DFT results

We ran r2SCAN+rVV10 on CsRbSeTe (P3m1) and found that its highest phonon frequency is 221 cm-1, its highest longitudinal phonon frequency at gamma is 216 cm-1, its mean phonon frequency is 76 cm-1, its Debye temperature of the mean phonon frequency is 146 K, its widest phonon gap is 94 cm-1 and its zero point energy is 14.1 meV/atom.